DFT results

* WNi2 (space group Immm), (110) surface, 8.5 Å film: WC mean density of states in a window of roughly ±0.2 eV centred on E<sub>F</sub> 0.649 states/eV per atom
* (0001)-oriented Cr<sub>3</sub>N<sub>2</sub> surface (space group R-3c), 9.4 Å film: PBEsol mean density of states in a window of roughly ±0.2 eV centred on E<sub>F</sub> 0.857 states/eV per atom
* (11-20)-oriented Sc<sub>4</sub>IrCoNi<sub>2</sub> surface (space group R-3m), 6.6 Å film: r2SCAN+rVV10 mean density of states in a window of roughly ±0.2 eV centred on E<sub>F</sub> 0.715 states/eV per atom
* (100)-oriented MgAg<sub>8</sub>Sn<sub>2</sub> surface (space group C2/m), 14.6 Å film: PBEsol mean density of states in a window of roughly ±0.2 eV centred on E<sub>F</sub> 0.287 states/eV per atom
* Cu<sub>2</sub>Al, film with its surfaces parallel to the (001) planes, about 11 Å thick, with Ag for the outermost Al: r2SCAN mean density of states in a window of roughly ±0.2 eV centred on E<sub>F</sub> 0.312 states/eV per atom
* (001)-oriented Ca<sub>8</sub>PtIn<sub>2</sub> surface (space group C2/m), 13.5 Å film: AM05 mean density of states in a window of roughly ±0.2 eV centred on E<sub>F</sub> 0.934 states/eV per atom
* Ba2IrO4 (space group I4/mmm), (100) surface, 4.0 Å film: LDA mean density of states in a window of roughly ±0.2 eV centred on E<sub>F</sub> 0.650 states/eV per atom
* CaGe<sub>2</sub>As<sub>2</sub> (space group R-3m), two-dimensional crystal, 3 layers: LDA (VWN) mean density of states in a window of roughly ±0.2 eV centred on E<sub>F</sub> 0.055 states/eV per atom
* (11-20)-oriented ZrMo<sub>2</sub>SiC<sub>4</sub> surface (space group P3m1), 8.5 Å film: r2SCAN mean density of states in a window of roughly ±0.2 eV centred on E<sub>F</sub> 0.422 states/eV per atom
* (010)-oriented ordered Zr<sub>0.5</sub>Ti<sub>1.5</sub>N surface (space group Amm2), 3.5 Å film: r2SCAN+SOC mean density of states in a window of roughly ±0.2 eV centred on E<sub>F</sub> 0.778 states/eV per atom
* (100)-oriented Mg<sub>4</sub>PdAl surface (space group I422), 6.7 Å film: MS-B86bl (remark: doubtful) mean density of states in a window of roughly ±0.2 eV centred on E<sub>F</sub> 0.432 states/eV per atom
* (010)-oriented Y<sub>2</sub>Ni<sub>2</sub>Ga surface (space group Immm), 5.3 Å film: r2SCAN mean density of states in a window of roughly ±0.2 eV centred on E<sub>F</sub> 0.951 states/eV per atom
* Zr6NbRh5 (space group Immm), (001) surface, 6.9 Å film: r2SCAN+SOC mean density of states in a window of roughly ±0.2 eV centred on E<sub>F</sub> 0.900 states/eV per atom
* HfTi2C3 (space group I4/mmm), (110) surface, 13.3 Å film: PBEsol mean density of states in a window of roughly ±0.2 eV centred on E<sub>F</sub> 0.150 states/eV per atom
* (110)-oriented CaYRh<sub>2</sub> surface (space group P4/mmm), 4.8 Å film: HSE03 mean density of states in a window of roughly ±0.2 eV centred on E<sub>F</sub> 0.417 states/eV per atom
* NiHfAs2 (space group P4/nmm), (100) surface, 3.8 Å film: r2SCAN+rVV10 mean density of states in a window of roughly ±0.2 eV centred on E<sub>F</sub> 0.646 states/eV per atom